PET-OMat-S (machine-learned potential) run on AgAl3AsPTe2 in I212121 finished: formation enthalpy = -0.42 eV atom⁻¹
HSE06 hybrid DFT run on ZnCuLa4 in P4/mmm, tetragonal, neutral La-on-Zn antisite, simulation box of 24 atoms finished: DOS near EF (about ±0.4 eV) = 1.069 states/eV per atom
HSE06 hybrid DFT run on ScKSe2 in R-3m, rhombohedral, neutral native Se interstitial, 28-atom simulation cell, with respect to the elemental phases (remark: doubtful: it includes the strain energy of another functional's geometry) finished: E_form = 1.92 eV
HISS run on SnGe4C in I-4m2, (100) surface, 5.7 Å film, hydrogen-capped (remark: doubtful: this k-mesh is coarse for a metal) finished: IP = 4.35 eV
DFT (PBEsol) run on MgTi2Sn in P4/mmm, Pb substituting for Mg, 1 in 8 finished: substitutional energy = 0.32 eV
DFT-LDA run on CuPdHf4 in P4/mmm, tetragonal, neutral Pd monovacancy, simulation box of 54 atoms finished: DOS near EF (about ±0.4 eV) = 0.656 states/eV per atom
Stillinger-Weber (force field) run on Hg5Se2Te3 in Imm2, orthorhombic finished: bulk modulus B0 = 46 GPa
r2SCAN meta-GGA run on Co2ZrY in P4/mmm, tetragonal finished: a-axis length = 3.277 Å, c = 6.651 Å